| Crystal | Symmetry | Theory | Theoretical smallest valence-to-conduction band gap at the same k-point [eV] |
|---|---|---|---|
| C6H22Cl4N2Sn | P-1 | rVV10 | 4.117 |